Computed values

gas-phase oxidative addition Ru(Me-amd)2(CO) + NH3 → RuH(Me-amd)2(NH2)(CO), Me-amd: N,N'-dimethylacetamidinate
functional: PBE0-D3(BJ)//ωB97X-D3(BJ)
remark: the same calculation in ωB97M-V missed its lab check on activation energies
enthalpy of activation at 298 K (singlet pathway, from separated reactants): 86.2 kJ/mol